r2SCAN+rVV10 predicts that Os(10-10) grown on VP(10-10) has a work of separation of 4.49 J/m², a shortest distance across of 2.30 Å and a contact potential of 0.274 eV.

r2SCAN+rVV10 gives tetragonal GeO2(100) grown on ScN(100) a work of separation of 0.667 J/m², a shortest distance across of 2.25 Å and an interface dipole of 2.39 eV.

r2SCAN+rVV10 gives Ta(110) grown on Ga2AsP(100) [zincblende (110)] (remark: this method failed a lab check: work of separation) a work of separation of 2.96 J/m².

r2SCAN+rVV10 gives SrBi2Ta2O9(100) grown on Sr3Ti2O7(001) a work of separation of 1.51 J/m², a shortest distance across of 2.17 Å and an interface dipole of 3.21 eV.